DFT results

According to r2SCAN, diffusion of the pair of substitutional P and a vacancy on Ni sites along the Σ5 (310)[001] symmetric tilt grain boundary in CsCl-type NiAl (remark: not checked against measurements) has a segregation energy from the same defect in bulk NiAl (negative if bound) of -2.28 eV.
According to RPBE, diffusion of the Al self-interstitial along the coincidence interface of NiAl(110) with N-terminated wurtzite AlN(000-1) (matched at 8:11 surface cells, rotated by 12.4°, AlN strained by 3.7% and -2.7%) (remark: the same calculation in r2SCAN missed its lab check; an idealized interface; the defect's lowest form includes an antisite, and might come apart) has a segregation energy from the same defect in bulk NiAl (negative if bound) of -4.70 eV.